compound	space group	system	method	workfunction [eV]
MnPd4Au3	I4/mmm	(112) surface	DFT (r2SCAN)	4.89